Computed values

Ga₂GeS in I4̄2d, No. 122 was studied in r2SCAN, where its theoretical energy band gap equals 1.16 eV.
Within HSE06, Cu₃AsSeS₃ in Cm, No. 8 is found to have a theoretical energy band gap of 0.40 eV.